* Mg3CdTe4 (space group P-43m), B on Te's site, an ordered alloy: HSE06 hybrid DFT shortest B–Cd bond length, q = -2 2.22 Å, off-center displacement of B (charge state -2) 0.07 Å